LiHTe [Pmc21], (110) surface, 11.2 Å film by HSE06 -> electron affinity 2.27 eV
CsBr$_3$(11$\bar{2}$0) surface [R$\bar{3}$m, rhombohedral], film thickness 16.0 Å by PBEsol -> electron affinity 4.30 eV
ordered InTe$_{0.5}$S$_{0.5}$, Se dopant on a S site in a sheet, sublattice concentration 1/9 by PBEsol (remark: doubtful) -> electron affinity 4.75 eV
K3H2F [Immm], (100) surface, 5.8 Å film by HISS -> electron affinity 0.63 eV
Pb$_3$S$_2$Se(0 1 0) surface [C2/c, monoclinic], film thickness 19.0 Å by r2SCAN -> electron affinity 4.04 eV
Ag$_2$AlBO$_4$(1 0 0) surface [I$\bar{4}$, tetragonal], film thickness 7.2 Å by optPBE-vdW -> electron affinity 4.62 eV
SrBiO$_2$Br(0 1 0) surface [P2$_1$/m, monoclinic], film thickness 4.2 Å by PBEsol -> electron affinity 2.81 eV
Cs2Zn2STe2 [C2/m], (110) surface, 4.1 Å film by PBEsol -> electron affinity 1.72 eV
PbCd2ZnSe4 [Cm], (010) surface, 4.2 Å film by r2SCAN -> electron affinity 2.95 eV
Li2TaO3 [C2/m], (010) surface, 13.2 Å film by r2SCAN -> electron affinity 2.80 eV
Ba$_2$TaN$_3$(0 0 1) surface [C2/c, monoclinic], film thickness 6.6 Å by PBEsol -> electron affinity 1.73 eV
wurtzite MnTe [P63mc], (11-20) surface, 8.9 Å film by r2SCAN (remark: not the ground state) -> electron affinity 4.18 eV
InGa2TeSe2 [Cm], sheet, 2 layers by PBEsol+D3(BJ) (remark: doubtful) -> electron affinity 4.11 eV
β-TeI [C2/m, monoclinic], 2D form, 1 ML by HSE06+D3(BJ) -> electron affinity 4.64 eV
Cs3Au2Br [P4/mmm], (110) surface, 11.9 Å film by PBEsol -> electron affinity 1.95 eV
Rb2AgAuH6 [I4/mmm], (100) surface, 8.7 Å film by MS-PBEl -> electron affinity 1.80 eV
BaIn$_2$Te$_4$(1 0 0) surface [I422, tetragonal], film thickness 8.5 Å by r2SCAN -> electron affinity 3.94 eV
MgZrN$_2$(1 1 0) surface [I4$_1$/amd, tetragonal], film thickness 14.1 Å by PBEsol -> electron affinity 3.16 eV
Mg$_2$SeI$_2$ [R$\bar{3}$m, rhombohedral], 2D form, number of layers: 2 by r2SCAN+rVV10 -> electron affinity 3.24 eV
SrS$_3$(1 0 0) surface [Aea2, orthorhombic], film thickness 13.5 Å by r2SCAN -> electron affinity 3.24 eV
CdSn$_3$Se$_4$(10$\bar{1}$0) surface [R$\bar{3}$m, rhombohedral], film thickness 6.0 Å by HSE06 -> electron affinity 4.60 eV
Cs2CaI4 [I4/mmm], (100) surface, 6.0 Å film by PBEsol -> electron affinity 1.74 eV
ordered AlP$_{0.25}$As$_{0.5}$Sb$_{0.25}$(1 0 0) surface [I$\bar{4}$2m, tetragonal], film thickness 5.7 Å by PBEsol -> electron affinity 4.92 eV
Pb$_2$CdSeTe$_2$(0 1 0) surface [Imm2, orthorhombic], film thickness 12.4 Å by PBEsol -> electron affinity 4.20 eV